Computed values

Within HSE06, a nearest-neighbor H(i)–V(Al) pair in AlN (charge +1, spin 3/2, about Cs symmetry, nucleus: Al with 4 N at 1.87 to 1.88 Å, 1.88 Å from the atom with the most spin, mean of 2 alike, the higher in isotropic coupling's size of 2 such) (remark: a state with opposed spins is lower; the ground state is unsure; the isotropic part lacks core polarization) is found to have a ²⁷Al principal hyperfine constant A_ii (smallest in magnitude) of -8.77 MHz, an intermediate-magnitude principal value of the ²⁷Al hyperfine tensor of -9.82 MHz and a principal ²⁷Al hyperfine coupling of largest magnitude of -9.91 MHz.
A nearest-neighbor N(O)–C(O) pair in corundum (Al2O3) (charge +2, spin 1/2, about C1 symmetry, nucleus: Al with 5 O at 1.86 to 2.00 Å and 1 N at 1.96 Å, 2.86 Å from the atom with the most spin) was studied in HSE06 (remark: the isotropic part lacks core polarization), where its ²⁷Al principal hyperfine constant A_ii (smallest in magnitude) equals 26.7 MHz, its intermediate-magnitude principal value of the ²⁷Al hyperfine tensor equals 27.0 MHz and its principal ²⁷Al hyperfine coupling of largest magnitude equals 33.9 MHz.